Calculated properties

When the (100) surface of double perovskite Ba2MnMoO6 [Fm-3m] (ending in O over 2 Ba, from the bulk band edges) is calculated with r2SCAN+U, the E_vac − E_VBM is 3.12 eV.

We ran r2SCAN meta-GGA on orthorhombic BaGd2O4(100) surface [Pnma, #62] (outermost layer half a layer of Ba, subsurface O, from the bulk band edges) and found that its E_vac − E_VBM is 3.31 eV.

When the (110) surface of Ga8SbAs7 [F-43m] (ending in Ga4As4 over Ga4SbAs3, from the bulk band edges) is calculated with r2SCAN meta-GGA, the E_vac − E_VBM is 4.96 eV.

When the (010) surface of SrMg2Ga2N4 [Cm] (ending in SrMg2Ga2N4 over SrMg2Ga2N4, from the bulk band edges) is calculated with r2SCAN meta-GGA, the E_vac − E_VBM is 4.49 eV.

As measured, SiC (cubic, F-43m) has an ionisation energy of 7 eV (photoemission threshold). We ran HSE06 hybrid DFT on the (11-20) surface of 14H-SiC [P3m1] (ending in SiC over SiC, from the bulk band edges) and found that its E_vac − E_VBM is 6.50 eV.

We ran r2SCAN+U on triclinic BaCoP2O7(001) surface [P-1, #2] (outermost layer BaO, subsurface PO2, from the bulk band edges) and found that its E_vac − E_VBM is 5.82 eV.

When orthorhombic ordered Mg0.5Cd0.5Te(001) surface [Amm2, #38] (outermost layer half a layer of Mg, subsurface 2 Te, from the bulk band edges) is calculated with r2SCAN+rVV10, the E_vac − E_VBM is 4.76 eV.

We ran r2SCAN meta-GGA on monoclinic ScVO2(SeO3)2(010) surface [P2_1/c, #14] (outermost layer O, subsurface Sc, from the bulk band edges) and found that its E_vac − E_VBM is 6.97 eV.

When the (010) surface of NaUP3O11 [P21/c] (ending in Na (out of NaO) over O (out of NaO), 2 O, O, O, P, PO, O, U, PO, 2 O, O, O, 2 O, PO, U, O, PO, P, O, O, 2 O, NaO, NaO and 2 O, from the bulk band edges) is calculated with r2SCAN meta-GGA, the E_vac − E_VBM is 6.92 eV.

When orthorhombic ErMn2O5(010) surface [Pbam, #55] (outermost layer Mn, subsurface O, from the bulk band edges) is calculated with r2SCAN+U (remark: 4f levels left out), the E_vac − E_VBM is 5.57 eV.

We ran r2SCAN+rVV10 on the (101) surface of C20H32CdN4O6S2 [P-1] (ending in O (out of OH2S) over H, H (out of CH3), CH2 (out of CH3), H2S (out of OH2S) and N, from the bulk band edges) and found that its E_vac − E_VBM is 6.21 eV.

When monoclinic Cu2CdSnTe3Se(010) surface [Cm, #8] (outermost layer CdSnTeSe, subsurface Cu, from the bulk band edges) is calculated with HSE06 hybrid DFT, the E_vac − E_VBM is 5.29 eV.

When cubic SiAs4Se8(311) surface [F-43m, #216] (outermost layer half a layer of Se, subsurface Si and 2 As, from the bulk band edges) is calculated with r2SCAN+rVV10, the E_vac − E_VBM is 5.27 eV.

We ran HSE06 hybrid DFT on trigonal AgC2N3(10-10) surface [P3_121, #152] (outermost layer N, subsurface C, half a layer of C2N2, N, Ag and N, from the bulk band edges) and found that its E_vac − E_VBM is 7.35 eV.

When rhombohedral CsGeCl3(10-10) surface [R3m, #160] (outermost layer 2 Cl, subsurface CsGe, from the bulk band edges) is calculated with HSE06 hybrid DFT, the E_vac − E_VBM is 5.19 eV.

We ran r2SCAN meta-GGA on rhombohedral LaIr3Si7(0001) surface [R-3c, #167] (outermost layer half a layer of La, subsurface 3 Si, from the bulk band edges) and found that its E_vac − E_VBM is 3.94 eV.